Simulation summary

r2SCAN+rVV10 gives non-crystalline Zr$_{0.55}$Hf$_{0.21}$Ba$_{0.17}$Sc$_{0.07}$O$_{1.795}$ (remark: a learned potential made the glass; this method failed its lab check; its conductivities tend to be low) an Allen-Feldman thermal conductivity at 300 K of 0.771 W/(m K) and a thermal diffusivity (300 K) of 0.337 mm²/s.

r2SCAN+rVV10 predicts that non-crystalline SiCaO$_x$N$_y$ (Si:Ca = 91:9, O:N = 71:29) (remark: a learned potential made the glass; this method failed its lab check; its conductivities tend to be low) has an Allen-Feldman thermal conductivity at 300 K of 1.00 W/(m K) and a thermal diffusivity (300 K) of 0.541 mm²/s.

r2SCAN+rVV10 gives non-crystalline Sn$_{0.67}$Ga$_{0.19}$Zn$_{0.14}$O$_{1.765}$ (remark: a learned potential made the glass; this method failed its lab check; its conductivities tend to be low) an Allen-Feldman thermal conductivity at 300 K of 0.843 W/(m K) and a thermal diffusivity (300 K) of 0.332 mm²/s.

r2SCAN+rVV10 gives amorphous Si15Ge5Te45Se35 (remark: a learned potential made the glass; the alloy has partly unmixed; this method failed its lab check; its conductivities tend to be low) an Allen-Feldman thermal conductivity at 300 K of 0.118 W/(m K) and a thermal diffusivity (300 K) of 0.103 mm²/s.

r2SCAN+rVV10 predicts that non-crystalline Sb$_{0.15}$Se$_{0.85}$ (remark: a learned potential made the glass; this method failed its lab check; its conductivities tend to be low) has an Allen-Feldman thermal conductivity at 300 K of 0.134 W/(m K) and a thermal diffusivity (300 K) of 0.105 mm²/s.

r2SCAN+rVV10 gives amorphous Si49Se51 (remark: a learned potential made the glass; this method failed its lab check; its conductivities tend to be low) an Allen-Feldman thermal conductivity at 300 K of 0.198 W/(m K) and a thermal diffusivity (300 K) of 0.153 mm²/s.

r2SCAN+rVV10 predicts that non-crystalline Ti$_{0.39}$Ta$_{0.37}$Zr$_{0.24}$O$_{2.185}$ (remark: a learned potential made the glass; this method failed its lab check; its conductivities tend to be low) has an Allen-Feldman thermal conductivity at 300 K of 0.860 W/(m K) and a thermal diffusivity (300 K) of 0.355 mm²/s.

r2SCAN+rVV10 gives non-crystalline Sn$_{0.65}$In$_{0.25}$Ga$_{0.1}$O$_{1.82}$ (remark: a learned potential made the glass; this method failed its lab check; its conductivities tend to be low) an Allen-Feldman thermal conductivity at 300 K of 0.818 W/(m K) and a thermal diffusivity (300 K) of 0.329 mm²/s.